According to r2SCAN+rVV10, a (010)-oriented surface of orthorhombic InScZnSe3 in Cmcm, orthorhombic (top layer a half-occupied layer of In, then 2 Se) has a scalar surface stress ½ Tr f (positive if tensile) of 0.3 N/m.
At the r²SCAN level, monoclinic BiGdO4 in C2/c, monoclinic shows a formation energy of -2.15 eV atom⁻¹.
According to r²SCAN, a (10-10)-oriented surface of trigonal MgSiTeO6 in P-31c, trigonal (top layer SiO2 (out of SiTeO2), then 2 O, Te (out of SiTeO2) and 2 O, from the bulk band edges) has an E_vac − E_VBM of 6.56 eV.
At the HSE level, the (010) surface of SrCuO2 in Cmcm (ending in O over Sr, from the bulk band edges) shows an E_vac − E_VBM of 4.16 eV.
At the r2SCAN on a learned potential's paths level, Mg vacancy migration in clinoenstatite (MgSiO3) (ion charge: 2, path: the easiest) shows a diffusion barrier of 1.29 eV.
According to HSE, a (10-11)-oriented surface of trigonal WSc2Ba3O9 in P-3m1, trigonal (top layer a half-occupied layer of BaO, then ScO2, from the bulk band edges) has an E_vac − E_VBM of 5.61 eV.
According to r2SCAN+rVV10, rhombohedral RhSr2Si in R3m, rhombohedral has a first-neighbor distance r(Rh–Si) of 2.40 Å, a first-neighbor distance r(Sr–Rh) of 3.22 Å and a first-neighbor distance r(Sr–Si) of 3.22 Å.
According to r²SCAN, a (100)-oriented surface of tetragonal Al2CoMn in P4/mmm, tetragonal (top layer CoAl, then MnAl) has a work function Φ of 4.78 eV.
At the r2SCAN with HSE06 band edges level, an O vacancy in trigonal AlSiO3 in P-31m, trigonal shows a ZPL energy for electron capture by the +1 charge state of 4.57 eV, a lattice relaxation energy for electron capture by the +1 charge state of 1.57 eV, a mean energy of the phonons coupled to electron capture by a center of charge +1 of 67 meV, a lower-bound estimate of the Huang–Rhys parameter S for electron trapping in charge state +1 of 23.5, a classical barrier for nonradiative electron capture in the +1 charge state of 1.42 eV and a luminescence peak if a centre of charge +1 captures an electron radiatively of 2.99 eV.
According to HSE, S at the As position in monoclinic IrRhHf2As2 in Pm, monoclinic (site 1b at 0.12 0.5 0.88) has a (0/1+) level relative to the valence band maximum of 0.56 eV and a donor ionization energy (0/1+) of 0.00 eV.
At the r2SCAN with HSE06 band edges level, Li at the Zn position in monoclinic ZnCa5O6 in C2/m, monoclinic (remark: further charges may be stable) shows a number of unpaired spins in charge state 0 of 1 and a number of unpaired spins in charge state -1 of 0.00.
According to r²SCAN, a (100)-oriented surface of cubic Fe4NbTi in F-43m, cubic (top layer 2 Fe, then Nb) has a work function Φ of 4.09 eV.
At the r²SCAN level, the (001) surface of Cu2MgSiS4 in I-42m (ending in half a plane of Cu over 2 S) shows a scalar surface stress ½ Tr f (positive if tensile) of -0.1 N/m.
At the r2SCAN+rVV10 level, a (10-1)-oriented surface of triclinic C16H14FeN6S4 in P-1, triclinic (top layer S, then S (out of CS), C (out of CS), H, C and H3N) shows a surface energy per unit area of 0.22 J/m^2.
At the r²SCAN level, a (001)-oriented surface of baryte (BaSO4) (top layer O, then O and Ba, from the bulk band edges) shows a conduction band minimum below the vacuum level of 0.24 eV.
At the r2SCAN+rVV10 level, rhombohedral ThH2Cl2 in R-3m, rhombohedral shows an E_exf per unit area of 8.6 meV Å⁻², an E_exf of 22 meV per atom and an exfoliation energy from a more stable stacking of 13.9 meV Å⁻².
At the HSE level, the N–F complex (N_{C}–F_{C}) in 4H-SiC in P6_3mc, hexagonal shows a total spin moment for q = +2 of 0 Bohr magnetons, a total spin moment for q = 0 of 0 Bohr magnetons and a total spin moment for q = -1 of 1 Bohr magnetons.
At the r2SCAN+rVV10 with HSE06 band edges level, tetragonal ZnMgTe2 in P-4m2, tetragonal shows a p-type pinning energy E_pin(p) − E_VBM of -0.06 eV and an n-type doping limit below the CBM of 0.25 eV.
According to r2SCAN+rVV10, monoclinic PtS2O8 in P2_1/c, monoclinic has a depth of the monolayer conduction band minimum below the vacuum level of 9.00 eV, a single-layer total magnetization of 1 μB per formula unit, a monolayer thickness excluding van der Waals radii of 6.21 Å, a bulk interlayer spacing of 7.81 Å and a minimum interatomic separation between neighbouring layers of 2.89 Å.
According to r2SCAN+rVV10, trigonal V2NiSe4 in P-3m1, trigonal has an E_exf per unit area of 24.2 meV Å⁻², an E_exf of 39 meV per atom, a monolayer IP of 5.64 eV and a depth of the monolayer conduction band minimum below the vacuum level of 5.47 eV.
At the r²SCAN level, a (10-14)-oriented surface of rhombohedral Cr2ZnSrO8 in R-3, rhombohedral (top layer O, then O, O, O and SrZnCr2) shows an O surface-atom displacement along the outward normal, referenced to the slab center of -0.07 Å.
According to r²SCAN, a dilute Fe impurity in tetragonal Rh2LaGe2 in I4/mmm, tetragonal (remark: it replaces Rh; with a chemical potential of -1.11 eV for the replaced atom) has a solution enthalpy referenced to the pure solute element of 0.31 eV.
At the DD-RSH-CAM level, Mg at the Ga position in monoclinic NbGaO4 in C2/m, monoclinic shows an acceptor ionization energy (1−/0) of 1.94 eV and a (1−/0) level's depth below the conduction band minimum of 4.57 eV.
At the r²SCAN level, a (100)-oriented surface of cubic Sn7Ir3 in Im-3m, cubic (top layer a half-occupied layer of Sn, then IrSn4) shows a work function Φ of 4.50 eV.